Within TASK, substitutional magnesium (Mg_In) near the interface in an amorphous HfO2-on-In3GaZn2O8 stack, both layers amorphous (1.1 Å into the amorphous In3GaZn2O8 from interface 2, at a site bonded to 6 O) (remark: one site in one model; the glass itself may hold the carrier; involves a charge at which the stack's own anions bond to each other; not converged with the cell's size; the same calculation in HSE06 missed its lab check) is found to have a thermodynamic charge-state transition energy (+1/-1) measured from the valence band top of amorphous In3GaZn2O8 of 0.17 eV. substitutional nitrogen (N_O) near the interface in an amorphous Al2O3-on-In3GaZn2O8 stack, both layers amorphous (6.9 Å into the amorphous In3GaZn2O8 from interface 1) was studied in TASK (remark: one site in one model; a metastable level in HSE06; the glass itself may hold the carrier; includes a wider rearrangement of the stack; the same calculation in HSE06 missed its lab check), where its thermodynamic charge-state transition energy (+3/+2) measured from the valence band top of amorphous In3GaZn2O8 equals 1.18 eV, its thermodynamic charge-state transition energy (+2/+1) measured from the valence band top of amorphous In3GaZn2O8 equals 0.88 eV and its thermodynamic charge-state transition energy (+1/0) measured from the valence band top of amorphous In3GaZn2O8 equals 0.78 eV.